With r2SCAN with HSE06 band edges, we obtain for the V_{Si} defect in 3C-SiC (under the most favorable growth conditions for the defect) (remark: further charges may be stable) a formation energy (E_F = E_g/2) of 5.27 eV. With r2SCAN meta-GGA, we obtain for a statistically disordered mixed crystal of Ba2LaNb0.5Bi0.5O6 (space group C2/m, No. 12) a cell volume per atom of 16.6 Å³/atom. Calculations on F on Se's site in Mg2HgCdSe4 (space group I-42m) (in the growth that favours it most) with r2SCAN+rVV10 with HSE06 band edges yield a formation energy (E_F = E_g/2) of 1.23 eV. With r2SCAN+U, we obtain for a statistically disordered mixed crystal of Ni1.25Mg0.75GeO4 (space group Fd-3m, No. 227) a ΔH_f of -1.99 eV atom⁻¹. With r2SCAN meta-GGA, we obtain for the (001) surface of FeAsS (space group P21/c) (ending in As over S) a surface relaxation Δz of the outer As atoms (relative to the slab center, outward positive) of -0.21 Å. With r2SCAN with HSE06 band edges, we obtain for Se vacancy in CuMg2GaSe4 (space group I-42m) (in the growth that favours it most) a formation energy at the VBM for charge state +2 of 0.89 eV, a formation energy at the VBM for charge state +1 of 2.20 eV, a formation energy at the VBM for charge state 0 of 2.46 eV, a formation energy at the VBM for charge state -1 of 4.84 eV and a formation energy at the VBM for charge state -2 of 7.21 eV. Calculations on the (0001) surface of U2N2Se (space group P-3m1) (ending in half a plane of Se over U) with r2SCAN meta-GGA yield a sphere-integrated magnetic moment of the topmost uranium atoms of 1.52 Bohr magnetons. With r2SCAN meta-GGA, we obtain for a dilute solid solution of phosphorus in IrMn3Ge (space group P2_13, No. 198) (remark: it replaces Ge; with a chemical potential of -0.21 eV for the replaced atom) a heat of solution ΔH_sol from the pure element of -0.63 eV. Calculations on Al on Ge's site in MgGeSb2 (space group I-42d) with HSE06 hybrid DFT yield an ε(0/1−) − E_v of 0.02 eV and an E_c − ε(0/1−) of 0.98 eV. With r2SCAN meta-GGA, we obtain for a statistically disordered mixed crystal of Ca0.125Sr0.875SiO3 (space group P-1, No. 2) a cell volume per atom of 14.0 Å³/atom. Calculations on pyrite-type SnO2 (110) (space group Pa-3, No. 205) (top layer O, then Sn2O2) with r2SCAN meta-GGA yield a calculated surface band gap of 0.85 eV. With r2SCAN meta-GGA, we obtain for La2LiHO3 (001) (space group Immm, No. 71) (top layer O, then La) a surface formation energy of 1.08 J/m². Calculations on the H_{i} defect in AlSr2GeP (space group P2_1/m, No. 11) with r2SCAN+rVV10 with HSE06 band edges yield an ε(1+/1−) − E_v of 0.26 eV and an E_c − ε(1+/1−) of 0.43 eV. With r2SCAN meta-GGA, we obtain for RhCo3Zr4 (012) (space group Pm, No. 6) (top layer CoRh, then 2 Zr) a work function φ of 4.01 eV. With r2SCAN+rVV10, we obtain for Au2Tl2P2Se6 (010) (space group C2/m, No. 12) (top layer 2 Se (out of AuSe2), then Au (out of AuSe2) and Tl2P2Se2) a calculated surface band gap of 1.12 eV. With r2SCAN with HSE06 band edges, we obtain for the N_{S} defect in Zn3SeS2 (space group Cc, No. 9) (site at 0.39 0.25 0.63, multiplicity 4, Wyckoff letter a) an ε(0/1−) − E_v of 0.10 eV and an E_c − ε(0/1−) of 2.89 eV. With r2SCAN with HSE06 band edges, we obtain for the Se_{Si} defect in Si (under the most favorable growth conditions for the defect) (remark: further charges may be stable) a formation energy (E_F = E_g/2) of 1.97 eV. Calculations on a statistically disordered mixed crystal of GdV0.75Ga0.25O3 (space group Pnma, No. 62) with r2SCAN+U yield a site-averaged size of the atomic-sphere spin moment on gadolinium of 6.84 Bohr magnetons and a site-averaged size of the atomic-sphere spin moment on vanadium of 1.51 Bohr magnetons. With r2SCAN+rVV10 with HSE06 band edges, we obtain for the Tm_{Ba} defect in Ba2OTe (space group P4/nmm, No. 129) (Wyckoff 2a (0.75, 0.25, 0), at the chemical potential limit that most favors the defect) a formation energy at the VBM for charge state +1 of -2.10 eV and a formation energy at the VBM for charge state 0 of 0.48 eV. Calculations on a statistically disordered mixed crystal of NiAl0.733Sc0.267 (space group Pm-3m, No. 221) with r2SCAN meta-GGA yield an average nearest-neighbor distance d(Ni–Al) of 2.53 Å and an average nearest-neighbor distance d(Ni–Sc) of 2.62 Å. With r2SCAN+rVV10 with HSE06 band edges, we obtain for the Se_{As} defect in Ba2AsSe3Br (space group Pnma, No. 62) (under the most favorable growth conditions for the defect) (remark: further charges may be stable) a formation energy (E_F = E_g/2) of 1.00 eV. Calculations on diffusion of interstitial As in anatase TiO2 (5+ charge state) with RPA+ on r2SCAN's orbitals (remark: this method missed its lab check) yield a migration energy for three-dimensional diffusion of 1.78 eV. With HSE06 hybrid DFT, we obtain for the (Ga_{Cd}–Ga_{Cd}) defect complex in CdTe an E_bind for (Ga_{Cd}-Ga_{Cd})^2+ formed from Ga_{Cd}^1+ + Ga_{Cd}^1+ (energy cost of separating the pair) of -0.33 eV and an E_bind for (Ga_{Cd}-Ga_{Cd})^0 formed from Ga_{Cd}^1+ + Ga_{Cd}^1+ + 2 e⁻ (energy cost of separating the pair) of 0.03 eV. With r2SCAN meta-GGA, we obtain for Pd2Sb (010) (space group Cmc2_1, No. 36) (top layer Sb, then Pd and Pd) a work function φ of 4.73 eV.